DFT results

| Compound | Symmetry | Case | Method | Remark | Result | observed |
|---|---|---|---|---|---|---|
| NaAlSi | #67 | neutral V(Si) defect, under -1% of biaxial strain in the (110) plane, 24-atom cell, from the pure elements | MACE-MPA-0 (machine-learned potential) | doubtful | defect formation enthalpy ΔHf 1.01 eV | - |
| Pb2HfTiO6 | P4mm | neutral O vacancy (next to 1 Hf), 30-atom cell, from the pure elements | MACE-MPA-0 (machine-learned potential) | - | defect formation enthalpy ΔHf 5.28 eV | - |
| BaRhAgAs2 | I-4m2 | (100) surface, 8.9 Å film | GGA-PBEsol | - | workfunction 3.94 eV | - |
| TaNbC₂ | #51 | neutral V(C) defect (next to 4 Nb and 2 Ta), 32-atom cell, from the pure elements | PET-OMAD-S (machine-learned potential) | - | defect formation enthalpy ΔHf 0.50 eV | - |
| IrPtSi₂ | #11 | (001) face, 12.1 Å film | GGA-PBEsol | - | average nearest-neighbour interatomic distance 2.392 angstrom; slab thickness between the outermost nuclei 10.64 angstrom; minimum atomic pair distance r_min 2.374 angstrom | - |
| L12 Ni₃Ga | - | (111) face, 4.1 Å film | GGA-PBE | - | calculated band gap 0.00 eV | bulk Ni3Ga (Cu3Au type, Pm-3m): band gap 0 eV (a metal, no gap) |
| K₂PdAs₂ | #63 | (100) face, 9.9 Å film | GGA-PBE | - | workfunction 2.89 eV | - |
| LaSO | #64 | (110) face, 10.7 Å film | HSE06@PBE | - | ionization potential (IP) 4.24 eV | - |
| Si2CGe | P3m1 | neutral Ge vacancy (site 1 of 2), 32-atom cell | GGA-PBEsol | - | electronic density of states near the Fermi level (within about 0.4 eV) 0.173 states/eV per atom | - |
| TiSnS4 | P-3m1 | Br substituting for S (next to 3 Ti), under -1.2% of biaxial strain in the (0001) plane, 1 in 16 | PBE+D3(BJ) | - | ΔE_sub -0.37 eV | - |
| AlBSbAs | #6 | - | MACE-MPA-0 (machine-learned potential) | - | modulus of rigidity (Hill average) 28.66 GPa; polycrystalline Young's modulus (Hill) 76.23 GPa; frequency of the highest optical mode at Γ in the computed cell 451.6 cm-1; mixing energy relative to B₂SbAs and Al₂SbAs in the R3m structure 144.2 meV atom⁻¹; ν_VRH 0.330; theoretical Vickers hardness (Hv, empirical model) 4.327 GPa | - |
| Zn₂SSe | #160 | (112̄0) face, 3.9 Å film | GGA-PBE | - | calculated band gap 2.66 eV | - |
| RuGe | #221 | neutral Oᵢ defect, 32-atom cell, Ru-rich | r²SCAN | - | defect formation enthalpy ΔHf 1.72 eV | - |
| CuAlTe2 | I-42d | (110) surface, 8.5 Å film | GGA-PBEsol | - | average nearest-neighbour interatomic distance 2.536 angstrom; slab thickness between the outermost nuclei 7.148 angstrom; minimum atomic pair distance r_min 2.487 angstrom | - |
| NbMoSi₄ | #65 | (100) face, 9.2 Å film | GGA-PBEsol | - | workfunction 4.37 eV | - |
| Ti₃PtSi₄ | #6 | neutral V(Ti) defect (site 2 of 3), 32-atom cell | GGA-PBEsol | - | average outward movement of the atoms coordinating the defect site -0.091 angstrom; maximum change in position of a host atom 0.166 angstrom | - |
| CaZrNP | #160 | - | GGA-PBE | - | electronic density of states near the Fermi level (within about 0.2 eV) 0.160 states/eV per atom; mean Fermi velocity ⟨vF⟩ 5.262 10⁵ m/s | - |
| Pb₄S₃Se | #166 | As(S) defect (site 2 of 2), 1 in 12 | revPBE | doubtful: it includes the strain energy of another functional's geometry | ΔE_sub 1.58 eV | - |
| TiAl | P-6m2 | (11-20) surface, 5.7 Å film | GGA-PBE | - | electronic density of states near the Fermi level (within about 0.2 eV) 0.656 states/eV per atom | - |
| WSeTe | #156 | Nb(W) defect (site 1 of 4), 1 in 12 | PBE+D3(BJ) | - | calculated energy gap between occupied and unoccupied states 0.000 eV | - |
| TiSiC₂ | #156 | Ta(Ti) defect (site 2 of 3), 1 in 9 | GGA-PBEsol | doubtful: it includes the strain energy of another functional's geometry | ΔE_sub 0.70 eV | - |
| zincblende SiC | - | (110) face, 6.2 Å film, hydrogen-capped | GGA-PBEsol | - | calculated Eg^dir 2.346 eV | bulk SiC (3C, F-43m): smallest direct gap 6.0 eV (298 K) |
| InGaAsSb | P3m1 | (11-20) surface, 6.4 Å film | GGA-PBEsol | - | ionization potential (IP) 4.93 eV | - |
| α-quartz SiO2 | P3221 | - | PBE+D3(BJ) | doubtful: it includes the strain energy of another functional's geometry | formation energy from the elements -2.83 eV per atom | formation enthalpy -910.9 kJ/mol (low quartz (α-quartz), 298 K) |